Simulation summary

r2SCAN predicts that Sc4Ni2InSi4 [C2/m] has a reflectance at 450 nm of 45 %, a reflectance at 550 nm of 48 %, a reflectance at 633 nm of 52 % and a reflectance at 650 nm of 52 %.
r2SCAN+rVV10 gives monoclinic AgNp2I8 [C2/m, no. 12] an Ag 4d PDOS at EF (states/eV/Ag atom) of 0.18, a Np 6d PDOS at EF (states/eV/Np atom) of 0.027, a Np 5f PDOS at EF (states/eV/Np atom) of 0.90 and an I 5p PDOS at EF (states/eV/I atom) of 0.20.
r2SCAN gives Hf2PdAu3 [P4mm] a dNN(Hf–Au) of 2.82 angstrom and a dNN(Pd–Au) of 2.84 angstrom.
r2SCAN predicts that triclinic LaAg(SO4)2 [P-1, no. 2] has an elastic modulus c44 of 26.7 GPa, an elastic modulus c55 of 21.1 GPa, an elastic modulus c66 of 23.9 GPa, an elastic modulus c14 of -1.6 GPa, an elastic modulus c15 of 5.3 GPa and an elastic modulus c16 of -1.1 GPa.
r2SCAN gives rhombohedral Sc4Ru2PdIn [R-3m, no. 166] a mean atomic volume of 18 Å³ per atom.
r2SCAN gives tetragonal Pd9In2Sb [P4/mmm, no. 123] a ΔEf of -0.5 eV/atom.
r2SCAN gives Sr2PdGe2 [C2/m] an ε2^inter(0.5 eV) of 44, an ε2^inter(0.75 eV) of 15, an ε2^inter(1 eV) of 13, an ε2^inter(1.25 eV) of 14, an ε2^inter(1.5 eV) of 12 and an ε2^inter(2 eV) of 11.
r2SCAN predicts that rhombohedral Zr4C2Te [R-3m, no. 166] has a Fermi-level density of states of 0.35 per eV per atom.
HSE06 gives monoclinic C5H7Br2ClN2O [P21/c, no. 14] a theoretical band-gap energy of 3.4 eV.
r2SCAN+rVV10 predicts that tetragonal Sr2InBi5 [I4/mmm, no. 139] has a reflectance at 450 nm of 70 %, a reflectance at 550 nm of 74 %, a reflectance at 633 nm of 77 % and a reflectance at 650 nm of 78 %.
r2SCAN gives orthorhombic Nd2NCl2F [Ibam, no. 72] an average electron effective mass of 0.63 mₑ.
r2SCAN+rVV10 gives C2H6MgO6 [P21/c] a hole effective mass along the b axis of 2.9 mₑ, a hole eff. mass (15° from a) of 34 mₑ and an effective mass of holes at 15° to the ab-plane normal of 42 mₑ.